near-interface C dangling bond with three Si neighbours in SiO2 on the polar 4H-SiC surfaces, 0.8 Å into the 4H-SiC from interface 2, the C face, (000-1), of 4H-SiC against SiO2, total charge 0, reaction: among the atoms of C• + HCl, a step that breaks Cl-H and forms Si-Cl and O-H
functional: HSE06
remark: one path at one site in one model; a more direct path may be much lower; not checked against measurements
energy barrier from the initial state to the transition state: 1.60 eV
activation energy for the reverse reaction, Ea,r: 0.32 eV

threefold-coordinated Si with two O and one Si neighbours and an unpaired dangling bond, near the SiO2/Si(110) interface, 1.4 Å into the amorphous SiO2 from interface 1, total charge 0, reaction: Si-H → bare Si + H in a nearby bond
functional: HSE06
remark: one path at one site in one model; the bonds that change differ from those named; a lower spin state wasn't relaxed; this method missed its lab check
energy barrier from the initial state to the transition state: 3.23 eV
activation energy for the reverse reaction, Ea,r: 0.81 eV